First-principles data

exchange reaction TiF4(g) + Si2H6(g) → TiHF3(g) + SiH3SiH2F(g) by CCSD(T)//ωB97X-D3(BJ) (remark: not checked against measurements) -> enthalpy change from reactants to products at 298 K 77.1 kJ mol⁻¹
zinc-blende GaP (F-43m), C on Ga's site, charge -1, C relaxed off the site, no free-carrier scattering by r2SCAN + T-matrix and Boltzmann transport (remark: this method missed its lab check on dopants that give free carriers; the defect's scattering is probably a little low) -> defect concentration at which κ_latt(300 K) is 10% below its defect-free value 3.9e+18 cm^-3, defect concentration at which κ_latt(300 K) is 50% below its defect-free value 5.4e+19 cm^-3